Simulation summary

Crystal & System & Method & Remark & Result \\
\hline
product complex of the gas-phase protolysis Ru(Me-amd)2(CO)2 + (CH3)2NNH2 → Ru(CH3N(CH3)NH)(Me-amd)(CO)2 + HMe-amd & singlet; HMe-amd: N,N'-dimethylacetamidine, Me-amd: N,N'-dimethylacetamidinate & ωB97X-D3(BJ) & - & ΔS with respect to the free reactants at 298 K and 1 bar -211.3 J/(mol K); net Hirshfeld charge on the first reactant moiety 0.12 e \\
reactant complex of the gas-phase protolysis NbH3Cp2 + HCOOH → NbH3(HCOO)Cp + CpH & total electron spin 0 & ωB97X-D3(BJ) & - & ΔS with respect to the free reactants at 298 K and 1 bar -152.4 J/(mol K); net Hirshfeld charge on the first reactant moiety 0.06 e \\
reactant complex of the gas-phase reaction HfCpCl3 + Si(NH2)(OSiH3)3 → Hf(NHSi(OSiH3)3)CpCl2 + HCl & singlet; second reactant: a molecular model of an amino group on oxide; surface modeled: silicon oxynitride & ωB97X-D3(BJ) & - & ΔS with respect to the free reactants at 298 K and 1 bar -268.5 J/(mol K); d(Hf–O) of the additional bond between the reactants 2.37 Å; Mayer bond index of the additional Hf–O bond joining the two reactants 0.24; net Hirshfeld charge on the first reactant moiety -0.15 e \\
reactant complex of the gas-phase reaction Ru(cyclo[CHCHCHCHN])(EtCp) + SiH(OSiH3)3 → RuH(cyclo[CHCHCHCHN]) + Si(OSiH3)3(cyclo[C(CH2CH3)CHCHCHCH]) & singlet; second reactant: a molecular model of a hydride; surface modeled: silica & ωB97X-D3(BJ) & - & ΔS with respect to the free reactants at 298 K and 1 bar -186.9 J/(mol K); net Hirshfeld charge on the first reactant moiety 0.12 e \\
the product complex of the gas-phase ligand exchange AlF3 + SiCl(CH3)3 → AlClF2 + SiF(CH3)3 & singlet & ωB97X-D3(BJ) & - & ΔS with respect to the free reactants at 298 K and 1 bar -143.8 J/(mol K); net Hirshfeld charge on the first reactant moiety -0.16 e \\
association complex formed by Ta(CH3)2I3 and Al(CH3)3 in the gas phase before they exchange ligands to yield Ta(CH3)3I2 and Al(CH3)2I & total electron spin 0 & ωB97X-D3(BJ) & - & ΔS with respect to the free reactants at 298 K and 1 bar -164.9 J/(mol K); net Hirshfeld charge on the first reactant moiety 0.25 e \\
RhH3···AlH2Cl product complex formed by gas-phase ligand exchange between RhH2Cl and AlH3 & total electron spin 0 & ωB97X-D3(BJ) & - & ΔS with respect to the free reactants at 298 K and 1 bar -139.7 J/(mol K); d(Rh–Al) of the additional bond between the reactants 2.37 Å; Mayer bond index of the additional Rh–Al bond joining the two reactants 0.72; d(Rh–H) of the additional bond between the reactants 1.80 Å; Mayer bond index of the additional Rh–H bond joining the two reactants 0.43; net Hirshfeld charge on the first reactant moiety -0.07 e \\
association complex formed by MoO2(CH3)Br and Al(CH3)3 in the gas phase before they exchange ligands to yield MoO2(CH3)2 and Al(CH3)2Br & total electron spin 0 & ωB97X-D3(BJ) & - & ΔS with respect to the free reactants at 298 K and 1 bar -196.0 J/(mol K); d(O–Al) of the additional bond between the reactants 1.80 Å; Mayer bond index of the additional O–Al bond joining the two reactants 0.76; net Hirshfeld charge on the first reactant moiety -0.14 e \\
intermediate formed when HfH2Cl2 undergoes gas-phase ligand exchange with AlH3 to yield HfH3Cl and AlH2Cl & spin multiplicity 1, containing both the breaking and the forming bonds & ωB97X-D3(BJ) & - & ΔS with respect to the free reactants at 298 K and 1 bar -141.6 J/(mol K); d(Hf–Al) of the additional bond between the reactants 3.15 Å; Mayer bond index of the additional Hf–Al bond joining the two reactants 0.17; net Hirshfeld charge on the first reactant moiety 0.05 e \\
the reactant complex of the gas-phase protolysis CuCl + HBr → CuBr + HCl & singlet & ωB97X-D3(BJ) & - & ΔS with respect to the free reactants at 298 K and 1 bar -114.3 J/(mol K); net Hirshfeld charge on the first reactant moiety -0.22 e \\
VCl4···SiCl3 pre-reaction complex for gas-phase abstraction leading to VCl3 + SiCl4 & total spin 1 & ωB97X-D3(BJ) & - & ΔS with respect to the free reactants at 298 K and 1 bar -135.6 J/(mol K); net Hirshfeld charge on the first reactant moiety -0.01 e; net spin population (α − β) on the first reactant moiety 1.00 \\
an intermediate of the gas-phase ligand exchange WCl6 + Al(N(CH3)2)3 → W(N(CH3)2)Cl5 + Al(N(CH3)2)2Cl & singlet, with both the old and the new bonds & ωB97X-D3(BJ) & - & ΔS with respect to the free reactants at 298 K and 1 bar -204.9 J/(mol K); net Hirshfeld charge on the first reactant moiety 0.05 e \\
reactant complex of the gas-phase insertion MoCp2Cl2 + SiCl2 → Mo(SiCl3)Cp2Cl & total electron spin 0 & ωB97X-D3(BJ) & - & ΔS with respect to the free reactants at 298 K and 1 bar -188.5 J/(mol K); net Hirshfeld charge on the first reactant moiety 0.30 e \\
the reactant complex of the gas-phase oxidative addition RuCl2(CO)2 + HI → RuHCl2I(CO)2 & singlet & ωB97X-D3(BJ) & - & ΔS with respect to the free reactants at 298 K and 1 bar -133.9 J/(mol K); net Hirshfeld charge on the first reactant moiety -0.26 e \\
the reactant complex of the gas-phase abstraction ScBr3 + SiCl3 → ScBr2 + SiBrCl3 & doublet & ωB97X-D3(BJ) & - & ΔS with respect to the free reactants at 298 K and 1 bar -155.4 J/(mol K); d(Sc–Cl) of the additional bond between the reactants 2.56 Å; Mayer bond index of the additional Sc–Cl bond joining the two reactants 0.44; net Hirshfeld charge on the first reactant moiety -0.21 e; net spin population (α − β) on the first reactant moiety 0.12 \\
the product complex of the gas-phase ligand exchange PtF6 + In(CH3)3 → Pt(CH3)F5 + In(CH3)2F & triplet & ωB97X-D3(BJ) & - & ΔS with respect to the free reactants at 298 K and 1 bar -113.6 J/(mol K); F-In distance (shortest additional bond between the two reactants) 2.00 Å; F-In Mayer bond order (shortest additional bond between the two reactants) 0.70; F-In distance (longest additional bond between the two reactants) 2.13 Å; F-In Mayer bond order (longest additional bond between the two reactants) 0.42; net Hirshfeld charge on the first reactant moiety -1.08 e \\
product complex of the gas-phase ligand exchange Rh(hfac)(CO)2 + SiH(CH3)3 → RhH(CO)2 + Si(CH3)3(OC(CF3)(CHC(CF3)(O))) & singlet; hfac: hexafluoroacetylacetonate & ωB97X-D3(BJ) & - & ΔS with respect to the free reactants at 298 K and 1 bar -158.4 J/(mol K); d(C–H) of the additional bond between the reactants 2.19 Å; Mayer bond index of the additional C–H bond joining the two reactants 0.13; net Hirshfeld charge on the first reactant moiety -0.10 e \\
pre-reaction adduct of CoCl2 and HN(CH3)2 on the gas-phase protolysis path yielding Co(N(CH3)2)Cl + HCl & quartet state & ωB97X-D3(BJ) & - & ΔS with respect to the free reactants at 298 K and 1 bar -140.6 J/(mol K); net Hirshfeld charge on the first reactant moiety -0.30 e; net spin population (α − β) on the first reactant moiety 2.91 \\
product complex of the gas-phase abstraction MoO2(acac)2 + OH → MoO2(CH3C(O)CHC(CH2)O)(acac) + H2O & doublet; acac: acetylacetonate & ωB97X-D3(BJ) & - & ΔS with respect to the free reactants at 298 K and 1 bar -120.7 J/(mol K); net Hirshfeld charge on the first reactant moiety 0.17 e; net spin population (α − β) on the first reactant moiety 1.00 \\
reaction intermediate of Pt(CH3)2(CO)2(g) + Si2H6(g) → Pt(SiH3)(CH3)(CO)2(g) + SiH3CH3(g) & singlet, Pt–C not yet broken, Pt–Si already formed, no other reacting bond present & ωB97X-D3(BJ) & - & ΔS with respect to the free reactants at 298 K and 1 bar -174.5 J/(mol K); d(Pt–Si) of the additional bond between the reactants 2.36 Å; Mayer bond index of the additional Pt–Si bond joining the two reactants 0.74; net Hirshfeld charge on the first reactant moiety 0.16 e \\
reactant complex of the gas-phase ligand exchange AlH(C2H5)2 + AlH3 → AlH2(C2H5) + AlH2(C2H5) & total electron spin 0 & ωB97X-D3(BJ) & - & ΔS with respect to the free reactants at 298 K and 1 bar -164.3 J/(mol K); Al···Al separation in the additional bonding interaction between the two reactants 2.60 Å; Mayer BO of the additional intermolecular Al-Al bond between the reactants 0.35; d(H–Al) of the additional bond between the reactants 1.72 Å; Mayer bond index of the additional H–Al bond joining the two reactants 0.50; net Hirshfeld charge on the first reactant moiety 0.05 e \\
an intermediate of the gas-phase ligand exchange PtF6 + SiH2I2 → PtF5I + SiH2FI & triplet, whose only reacting bonds are the old Pt-F and the new Si-F & ωB97X-D3(BJ) & - & ΔS with respect to the free reactants at 298 K and 1 bar -135.6 J/(mol K); F–I bond length for the shorter additional bond between the two reactants 2.44 Å; bond order (Mayer) of the shorter extra fluorine–iodine bond joining the two reactants 0.31; r(F-I) for the longer additional inter-reactant bond 2.45 Å; Mayer BO (F-I, longer additional reactant–reactant bond) 0.30; d(F–Si) of the additional bond between the reactants 2.58 Å \\
reactant complex of the gas-phase ligand exchange NiCp(NO) + AlCl3 → NiCl(NO) + AlCpCl2 & total electron spin 0 & ωB97X-D3(BJ) & spin-contaminated & ΔS with respect to the free reactants at 298 K and 1 bar -151.0 J/(mol K); d(N–Al) of the additional bond between the reactants 1.96 Å; Mayer bond index of the additional N–Al bond joining the two reactants 0.64; net Hirshfeld charge on the first reactant moiety 0.12 e; magnitude of the net spin population on the first reactant's atoms 0.00 \\
gas-phase adduct of Ru(NH2)F4 with NH3 preceding protonolysis to Ru(NH2)2F3 and HF & spin multiplicity 2 & ωB97X-D3(BJ) & - & ΔS with respect to the free reactants at 298 K and 1 bar -144.1 J/(mol K); net Hirshfeld charge on the first reactant moiety -0.26 e; net spin population (α − β) on the first reactant moiety 1.00 \\